DFT results

[PBEsol ΔSCF on r²SCAN geometries] zinc-blende ZnSe [F-43m], selenium-site vacancy neighboring a selenium-site vacancy, charge +2, atom: Se with 4 Zn at 2.38 to 2.53 Å, 4.0 Å from the defect (remark: such values missed their lab check, which had only other elements): core-level Se 3d binding-energy shift (relative to the perfect crystal) = 0.85 eV
[r²SCAN ΔSCF] beta-Ga2O3 [C2/m], C on O's site next to interstitial Li, charge -1, on the O site with 4 Ga at 1.87 to 2.07 Å, atom: C with 4 Ga at 1.89 to 1.98 Å and 1 Li at 2.21 Å, part of the defect (remark: such values missed their lab check; less sure, as charge may have moved towards the hole): core-level C 1s binding-energy shift (relative to interstitial C at charge +4) = -11.37 eV, final-state (screening) part of the C 1s shift (relative to interstitial C at charge +4) = -1.26 eV